Crystal  Symmetry  System  Theory  Remark  Result
tetragonal O4Pb2Ta  No. 139  -  TM  -  density of electronic states g(E) within roughly 0.2 eV on either side of the Fermi level 0.386 states/eV per atom
rhombohedral Hf3In2  No. 166  -  LAK  -  density of electronic states g(E) within roughly 0.2 eV on either side of the Fermi level 0.823 states/eV per atom
tetragonal Al4CoMnNi2  No. 123  -  AM05  -  density of electronic states g(E) within roughly 0.2 eV on either side of the Fermi level 0.638 states/eV per atom
tetragonal Co8Ni  No. 139  -  GGA-PBEsol  -  density of electronic states g(E) within roughly 0.2 eV on either side of the Fermi level 1.128 states/eV per atom; DOS spin polarization near EF -73.37 %; modulus of rigidity (Hill average) 115.4 GPa; Hill-averaged Young's modulus 298.9 GPa; C11 435.3 GPa; C12 96.64 GPa
orthorhombic GeNi2Ru3Si4  No. 38  on the lattice of Co3Ni2GeSi4  r²SCAN  -  density of electronic states g(E) within roughly 0.2 eV on either side of the Fermi level 0.209 states/eV per atom
Lu2Ni3MnGe4  P-4m2  -  MS-PBEl  -  density of electronic states g(E) within roughly 0.2 eV on either side of the Fermi level 0.498 states/eV per atom; DOS spin polarization near EF 17.79 %; largest on-site spin moment 3.056 μ_B
orthorhombic AgAu3  No. 25  -  HSE  doubtful  density of electronic states g(E) within roughly 0.2 eV on either side of the Fermi level 0.210 states/eV per atom
orthorhombic CaNiSi2  No. 63  -  r²SCAN  -  density of electronic states g(E) within roughly 0.2 eV on either side of the Fermi level 0.389 states/eV per atom; modulus of rigidity (Hill average) 58.82 GPa; Hill-averaged Young's modulus 148.0 GPa; Hill-averaged Poisson ratio 0.258; longitudinal sound velocity vl (polycrystalline) 6.835 km s⁻¹; shear sound speed (polycrystalline) 3.904 km s⁻¹
tetragonal LiNi5P  No. 123  +4.5% uniaxial strain along [110]  r²SCAN  -  density of electronic states g(E) within roughly 0.2 eV on either side of the Fermi level 0.845 states/eV per atom; DOS spin polarization near EF -55.52 %; largest on-site spin moment 0.485 μ_B; strain-induced change in total energy 11.34 meV/atom; uniaxial stress (tension positive) 6.627 GPa
orthorhombic Nb4Ta5  No. 69  -2.25% uniaxial strain along [010], other dimensions held  r2SCAN+SOC  -  density of electronic states g(E) within roughly 0.2 eV on either side of the Fermi level 1.285 states/eV per atom
cubic PbS2  No. 225  -  GGA-PBEsol  -  density of electronic states g(E) within roughly 0.2 eV on either side of the Fermi level 1.445 states/eV per atom; mean Fermi speed 3.344 10⁵ m/s
cubic La3MgRu  No. 221  -  AM05  -  density of electronic states g(E) within roughly 0.2 eV on either side of the Fermi level 0.924 states/eV per atom
orthorhombic F4Ir  No. 43  -0.5% biaxial strain in the (100) plane  GGA-PBEsol  -  density of electronic states g(E) within roughly 0.2 eV on either side of the Fermi level 0.698 states/eV per atom; DOS spin polarization near EF -89.40 %; largest on-site spin moment 0.657 μ_B; strain-induced change in total energy 0.280 meV/atom; ⟨σ∥⟩ (tension positive) -0.227 GPa
trigonal AgIn2Ni  No. 156  -  r²SCAN  doubtful: the k-mesh, or the interpolation on it, may be too coarse  density of electronic states g(E) within roughly 0.2 eV on either side of the Fermi level 0.489 states/eV per atom; mean Fermi speed 6.029 10⁵ m/s
cubic Ca8Pt  No. 225  on the lattice of Ca8Co  TPSS  doubtful  density of electronic states g(E) within roughly 0.2 eV on either side of the Fermi level 0.921 states/eV per atom
W6SeS3  Amm2  -  rev-vdW-DF2  -  density of electronic states g(E) within roughly 0.2 eV on either side of the Fermi level 0.712 states/eV per atom
LaV2B2  I4/mmm  -  HSE  -  density of electronic states g(E) within roughly 0.2 eV on either side of the Fermi level 0.424 states/eV per atom
tetragonal Si2W3  No. 127  -2% biaxial strain in the (001) plane  vdW-DF-cx  -  density of electronic states g(E) within roughly 0.2 eV on either side of the Fermi level 0.527 states/eV per atom
W2Ru5Co  Amm2  -  DFT-LDA  -  density of electronic states g(E) within roughly 0.2 eV on either side of the Fermi level 0.916 states/eV per atom
tetragonal CoIn4Mn3  No. 123  -  r²SCAN  -  density of electronic states g(E) within roughly 0.2 eV on either side of the Fermi level 0.642 states/eV per atom; DOS spin polarization near EF -49.72 %; largest on-site spin moment 3.836 μ_B
monoclinic Al6MoTi  No. 12  -  r²SCAN  -  density of electronic states g(E) within roughly 0.2 eV on either side of the Fermi level 0.197 states/eV per atom
orthorhombic N3Zr4  No. 65  -2.4% biaxial strain in the (001) plane  r²SCAN  -  density of electronic states g(E) within roughly 0.2 eV on either side of the Fermi level 0.353 states/eV per atom; strain-induced change in total energy 22.02 meV/atom; ⟨σ∥⟩ (tension positive) -10.69 GPa
tetragonal BaCo4P4Y  No. 123  at 3 GPa  r2SCAN+rVV10  -  density of electronic states g(E) within roughly 0.2 eV on either side of the Fermi level 0.714 states/eV per atom
monoclinic Co4Pd3Pt2  No. 12  -  r²SCAN  -  density of electronic states g(E) within roughly 0.2 eV on either side of the Fermi level 0.743 states/eV per atom; DOS spin polarization near EF -64.77 %; largest on-site spin moment 2.174 μ_B
NbHf2Se2Te4  P3m1  on the lattice of NbMo2Se2Te4  DFT-LDA  -  density of electronic states g(E) within roughly 0.2 eV on either side of the Fermi level 0.850 states/eV per atom
Ti2Nb7  C2/m  at 2 GPa  r²SCAN  -  density of electronic states g(E) within roughly 0.2 eV on either side of the Fermi level 1.444 states/eV per atom; modulus of rigidity (Hill average) 32.80 GPa; Hill-averaged Young's modulus 92.28 GPa; Hill-averaged Poisson ratio 0.407; longitudinal sound velocity vl (polycrystalline) 5.165 km s⁻¹; shear sound speed (polycrystalline) 2.047 km s⁻¹
rhombohedral AuCo2Sn4  No. 166  -  GGA-PBEsol  -  density of electronic states g(E) within roughly 0.2 eV on either side of the Fermi level 0.509 states/eV per atom
trigonal C2Nb3P2Ti  No. 156  -  vdW-DF3-opt1  -  density of electronic states g(E) within roughly 0.2 eV on either side of the Fermi level 0.275 states/eV per atom
beta-NTa2  -  -1.2% uniaxial strain along [1-100]  DFT-LDA  -  density of electronic states g(E) within roughly 0.2 eV on either side of the Fermi level 0.358 states/eV per atom
rhombohedral C5Ta2TiW2  No. 160  -  rMS-RPBEl  doubtful  density of electronic states g(E) within roughly 0.2 eV on either side of the Fermi level 0.355 states/eV per atom
monoclinic Ga4La5  No. 12  -  rSCAN  -  density of electronic states g(E) within roughly 0.2 eV on either side of the Fermi level 0.782 states/eV per atom
hexagonal N2SeTi2  No. 194  on the lattice of Hf2N2Se  DFT-LDA  -  density of electronic states g(E) within roughly 0.2 eV on either side of the Fermi level 0.205 states/eV per atom